Formula; Space group; experiment; Method; Calculated band gap [eV]
Hf6TaNbAl4 intermetallic; C2/m; -; HSEsol; 0.00
potassium lanthanum tin oxide (KLaSn2O6); Imm2; -; WC; 1.81
zinc-blende AlAs; F-43m; band gap 2.16 eV (298 K); HISS; 2.39
cerium palladium phosphide (CePdP); P6_3/mmc; -; HISS; 0.00
Cs2Ga2SeTe3; C2; -; PBE0+SOC; 2.68
Sr2Au2Sn intermetallic; C2/m; -; BEEF-vdW; 0.00
cesium cadmium yttrium fluoride (CsCdYF6); P312; -; DSH; 11.42
scandium gallium aluminum nitride (Sc3GaAlN5); I4mm; -; DD-r²SCANH; 1.49